Simulation summary

## monoclinic C2H7NS (Cc), under 1.5 GPa
HSE06+D3 results
theoretical smallest direct gap: 5.084 eV
hole mass (harmonic mean over directions): 1.214 m_e

## tetragonal YMnNiGe2 (I-4m2)
DFT-LDA results
net moment: 0.42 μB per atom

## cubic WPd12 (Im-3)
DFT (PBEsol) results
bulk modulus: 193 GPa

## BaSrCa4P2As2 (I4mm)
AK13 results
mean electron mass: 0.62 electron masses

## monoclinic ordered MoPtSe2.5Te1.5 (Pm)
r²SCAN+rVV10 results
remark: doubtful: it includes the strain energy of another functional's geometry
energy of formation: -0.27 eV per atom

## Bi2SiN2O2 (P-3m1)
DFT (PBEsol) results
mean electron mass: 0.58 electron masses

## orthorhombic ordered MgSe0.125Te0.875 (Fmm2), biaxially strained by +0.75% in the (100) plane
r2SCAN meta-GGA results
hole mass (harmonic mean over directions): 0.738 m_e
energy relative to the unstrained cell: 0.743 meV/atom
mean in-plane stress, positive in tension: 0.493 GPa

## tetragonal ordered PtSe0.5S0.5 (P4/mmm)
DFT (PBEsol) results
density of states within about 0.2 eV of the Fermi level: 0.492 states/eV per atom
mean Fermi velocity: 10.74 10⁵ m/s

## baddeleyite-type titanium(IV) oxide, +2% uniaxial strain parallel to [010]
HSE06 hybrid DFT results
theoretical band gap: 3.77 eV
measured: unstrained TiO2 (tetragonal): band gap 3.1 eV

## TbOF (R-3m)
PET-OMat-S (machine-learned potential) results
volume: 13.6 Å³ per atom

## trigonal TiVSn2S8 (P-3m1), biaxially strained by -2.4% in the (0001) plane
PBEsol+DMFT results
largest lasting moment of a d shell in the paramagnet: 0.853 μB
largest instantaneous moment of a d shell: 1.906 μB
mass enhancement of the quasiparticles: 1.759

## Al3CoNi (P3m1), on the lattice of Al3NiPt
HSE06 hybrid DFT results
bulk modulus: 93 GPa